First-principles data

Within DFT-r2SCAN, a Ga atom (bonded to 4 O; 3.14 Å from the defect) at an O vacancy (charge +2; the missing O was bonded to 3 In and 1 Zn; nearest metals Zn at 1.7 Å, In at 2.2 Å, In at 2.3 Å, Ga at 3.1 Å and Ga at 3.3 Å) in InGaZnO<sub>4</sub> in the amorphous state (remark: such values missed their lab check; a learned potential made the glass; includes a lasting rearrangement of the glass) is found to have a C_Q(⁷¹Ga) of 10.4 MHz and an electric field gradient asymmetry parameter of 0.68. Within transition-state theory on optB88-vdW//r2SCAN+rVV10, SiCl4 adsorbed on amorphous SiO<sub>2</sub> dried to 1.4 free OH per nm², with strained Si atoms exposed (1.45 nm² supercell) (remark: not checked against measurements; one patch of a glass that a learned potential made; the slab has a lower form) is found to have a molecular desorption activation energy from the local Arrhenius slope at 250 °C of 0.62 eV, a log10 of the molecular desorption rate constant in s⁻¹ at 150 °C of 8.5, a log10 of the molecular desorption rate constant in s⁻¹ at 250 °C of 9.9, a log10 of the molecular desorption rate constant in s⁻¹ at 350 °C of 10.9 and a log10 of the molecular desorption rate constant in s⁻¹ at 450 °C of 11.5. Within ωB97M-V//r2SCAN+rVV10, the reaction C4H10O3P* + H* → BuPO3H2 at a full inhibitor layer of butylphosphonic acid (bound by BuPO3H2 + OH* → PC4H10O3* + H2O; 3.3 per nm²) on amorphous HfO2 with 6.7 OH per nm² (1.19 nm² cell) (remark: r2SCAN+rVV10 missed its lab check on layers' densities and losses; one patch of a glass that a learned potential made; other bonds change too) is found to have an energy change of reaction, with the products still adsorbed of 0.84 eV, an E<sub>rxn</sub>, separated final state of 4.18 eV and a ΔE<sub>des</sub> (gaseous product) of 3.34 eV. An O atom (bonded to 3 In and 1 Ga; 2.44 Å from the defect) at interstitial H (charge -1; as H on metal; nearest metals Zn at 1.7 Å, In at 1.8 Å, In at 2.4 Å, In at 3.1 Å and Zn at 3.6 Å) in amorphous In-Ga-Zn-O (In:Ga:Zn = 2:1:2) was studied in DFT-r2SCAN (remark: not checked against measurements; a learned potential made the glass; usually not the lowest form at this charge; without the cell's charged background, about 0.2 eV higher per unit of positive charge; with the core hole its sign may differ), where its ΔE<sub>B</sub>(O 1s, initial state) with respect to the pristine-film O average equals 0.39 eV and its initial-state chemical shift of the O 1s XPS binding energy from the same atom's defect-free value equals -0.04 eV. Within harmonic transition-state theory on r2SCAN+rVV10//rev-vdW-DF2, HCOOH* + Cl* → HCOO* + HCl* on Mo(110) (8.0 Cl/nm² precoverage) (surface cell area 1.12 nm²) (remark: the same calculation in rev-vdW-DF2 missed its lab check on clean surfaces' barriers; the layer rearranges into a higher form than its reference, and a lower one may exist; the barrier may be far too high, as the path may not begin at the reactant's lowest pose; may be too fast, as any rise to the separated fragments isn't counted) is found to have a log10 of the forward rate constant in s⁻¹ at 200 °C, per site at unit coverages of -0.7, a log10 of the forward rate constant in s⁻¹ at 300 °C, per site at unit coverages of 1.9 and a log10 of the forward rate constant in s⁻¹ at 400 °C, per site at unit coverages of 3.8. The reaction [S]* + Ru(tmm)(CO)3 → [S]Ru(tmm)(CO)2* + CO (Ru(tmm)(CO)3 = tricarbonyl(trimethylenemethane)ruthenium) at a full inhibitor layer of butanethiol (bound by BuSH → C4H9* + S* + ½ H2; 2.7 per nm²), less one molecule per cell, on bare W(110) (1.48 nm² cell) was studied in rev-vdW-DF2//r2SCAN+rVV10 (remark: not checked against measurements; other bonds change too), where its energy of the adsorbed products relative to the separated reactants equals -2.23 eV. a vacuum-separated ZrO<sub>2</sub> (100) slab containing 6 cation planes and constructed from the antipolar orthorhombic structure (space group Pbca) (orientation given for a 10.1 × 5.3 × 5.1 Å bulk cell, each surface carrying 3 adsorbed H<sub>2</sub>O per 27 Å²) was studied in r2SCAN+rVV10 (remark: not checked against measurements; some molecules are loosely bound and turn easily; sensitive to the arrangement of H; the k-mesh can miss a band edge), where its IP (average of both sides) equals 6.50 eV, its E<sub>vac</sub> − E<sub>CBM</sub> averaged over both faces equals 2.04 eV and its calculated energy band gap (counting any surface states) equals 4.5 eV. A surface O atom (bonded to 3 Ti, and to Ti of the adsorbate; 0.1 Å above the adsorbate-free surface's top heavy atom) beside intact adsorbed TiCl4 on TiN(111) with a mixed O/OH termination (O:OH = 2:1) filling all sites of the next N layer (θ = 1.08 nm⁻²) was studied in r2SCAN+rVV10 (remark: an idealized termination), where its d<sub>min</sub>(O–Ti) equals 2.14 Å, its longest O-Ti bond distance equals 2.16 Å and its distance from surface O to the bonded Ti atom of the adsorbate equals 1.90 Å. Within DFT-r2SCAN, a complex of a native C interstitial and an interstitial H atom in 4H-carborundum (4H polytype, charge +1, on the C site with 4 Si at 1.88 to 1.90 Å, atom: C with 1 H at 1.09 Å, 1 C at 1.34 Å and 2 Si at 1.86 Å, part of the defect) is found to have a ground-state Bader charge of C of -1.04 e. Within RPBE + defect scattering theory, substitutional Mg on the Si site in CoSi<sub>2</sub> (cobalt disilicide) [Fm-3m] (remark: not checked against measurements) is found to have a residual resistivity per atomic percent in the dilute limit of 7.19 μΩ cm per at.%. SiCl<sub>2</sub>I* → SiClI* + Cl* on the Si-terminated TaSi<sub>2</sub>(10-12) surface was studied in rev-vdW-DF2 (remark: this method missed its lab check), where its activation barrier relative to the adsorbed reactant equals 0.27 eV. Within LAK ΔSCF on r2SCAN geometries, a W atom (bonded to 3 O at 2.05 to 2.38 Å and 8 W at 2.63 to 3.29 Å; in the electrode's outer plane) in a stack of amorphous Al2O3 between W(110) electrodes with 6.2 more O per nm² (remark: atoms' shifts narrowly missed their lab check; one small model of the interface; the stack has a lower, rebuilt form) is found to have a W 4f7/2 BE (vs. E<sub>F</sub>, calibrated to one measured line) of 31.73 eV and a shift in W 4f binding energy from its average over the electrode's interior tungsten atoms of 0.54 eV. The band of the rock of CH3 bonded to Si (mixed with the wag of SiH2 bonded to C and Ge; 2 modes per cell) at the reacting site after the step SiH3CH3(g) → SiH2CH3* + H* (at neighbouring atoms of two dimers in one row (bare Ge and bare Ge)) on clean Si(001)-(2×1) surface (cell area 2.4 nm²) was studied in r2SCAN+rVV10 (remark: not checked against measurements; this method's intensities are noisy on Si and Ge, and weak ones by twofold or more; the product may have lower forms), where its I<sub>IR</sub> per cell (E ⊥ surface) equals 94 km/mol. Within B2GP-PLYP-D3(BJ)//ωB97X-D3(BJ), the gas-phase ion-pair formation e⁻ + OsI → Os⁺ + I⁻ + e⁻ (remark: not checked against measurements; includes a large, rough spin-orbit shift) is found to have a thermochemical onset at 0 K of 7.90 eV. Within optB88-vdW//rev-vdW-DF2, cyclo[CH<sub>2</sub>CHCHCHCHCH]* → C<sub>6</sub>H<sub>6</sub>* + H* on Co(0001) (remark: the same calculation in rev-vdW-DF2 missed its lab check) is found to have an activation barrier relative to the adsorbed reactant of 0.50 eV. CdI2-type cobaltous bromide was studied in rev-vdW-DF2 (remark: open d shells are described poorly without a U), where its d<sub>min</sub>(Br-Co) equals 2.575 Å.